In the lab, LaLuO3 (Pnma) shows an optical gap of 5.6 eV (perovskite). When LaLuO3 (Pnma) is calculated with r2SCAN+D3(BJ)-ATM, the calculated width of the largest electronic gap close to EF is 4.645 eV and the calculated ε(lowest unoccupied) − ε(highest occupied) is 4.645 eV. When HfZr6N7 (I4/mmm) is calculated with optB86b-vdW, the density of electronic states g(E) within roughly 0.4 eV on either side of the Fermi level is 0.326 states/eV per atom. When a neutral S vacancy (site 4 of 4) in Pb8S5Se3 (P2/m) (32-atom cell) is calculated with r²SCAN, the calculated ε(lowest unoccupied) − ε(highest occupied) is 0.000 eV. We ran LDA on a (010)-oriented surface of Sc3AsTe3 (P2_1/m) (7.9 Å thick film) and found that its E_vac − E_CBM is 4.66 eV. When Co2S25 (P1) (intermediate defect pair) is calculated with rVV10, the minimum Co–Co separation is 3.448 Å. We ran GGA-PBEsol on MgHg2S3 (Imm2) and found that its mh* (harmonic average over directions) is 0.203 m₀. We ran TM on Hg on the Ga site (Hg_Ga) in LaPdGa (P-6m2) (1 out of 12) (remark: doubtful: it includes the strain energy of another functional's geometry) and found that its substitution energy E_sub is 0.47 eV. We ran r²SCAN on Au substituting for Pd (site 2 of 3) in Ba2Pd4ZnAs3 (P-4m2) (1 in 16) and found that its unit cell dimension a is 4.536 Å, its cell parameter along the c axis is 10.23 Å, its ⟨d⟩ from the doped site to its 4 NNs is 2.665 Å and its relative change in volume per atom is 0.584 %. When Sn2GeSi (P6_3mc) is calculated with mBEEF, the density of electronic states g(E) within roughly 0.4 eV on either side of the Fermi level is 0.198 states/eV per atom. When a (110)-oriented surface of Hf2Pd3Ag (P4mm) (9.7 Å thick film) is calculated with HSE06, the calculated Eg is 0.00 eV. When Ti2NbGe (P21/m) is calculated with HSE06, the calculated Eg is 0.00 eV. When neutral antisite Ba on the Sr sublattice (Ba_Sr) in Ba2SrCa (P4mm) (supercell of 32 atoms) is calculated with HSE06, the density of electronic states g(E) within roughly 0.4 eV on either side of the Fermi level is 1.113 states/eV per atom.